Calculated properties

Compound  Space group  Theory  Result
B7 Rh1 Y3  Cmcm, no. 63  r2SCAN  formation energy -0.65 eV per atom
Sc6GeSe2S3  C2/m  r2SCAN  volume 19.1 Å³ per atom
O2 Pb1 Pt1  Imma, no. 74  r2SCAN  elastic constant (C44) 32.9 GPa; elastic constant (C55) 61.0 GPa; elastic constant (C66) 3.3 GPa
B3 Co1 V1  Cmcm, no. 63  r2SCAN  formation energy -0.60 eV per atom
Cl6 K1 Rb2 U1  C2/m, no. 12  r2SCAN+U  energy above hull 30 meV/atom; density 3.12 g/cm³
La2CuIrO6  P21/m  r2SCAN+U  nearest neighbours (Cu–O) 1.94 Å; nearest neighbours (Ir–O) 2.01 Å; nearest neighbours (La–O) 2.36 Å
O4 Pa1 Pu1  R-3m, no. 166  r2SCAN  electron mass (in the ab plane) 3.1 m_e; electron mass (along c) 5.3 m_e
Ag1 B1 Se2  C2/m, no. 12  r2SCAN+rVV10  mean Bader basin volume (Ag) 23.1 Å³; mean Bader basin volume (B) 7.9 Å³; mean Bader basin volume (Se) 30.9 Å³